Computed values

1. Ra$_2$PmRuO$_6$ (Fm-3m): r2SCAN nearest-neighbour bond length d(Ru–O) 1.96 Å, nearest-neighbour bond length d(Pm–O) 2.31 Å, nearest-neighbour bond length d(Ra–O) 3.03 Å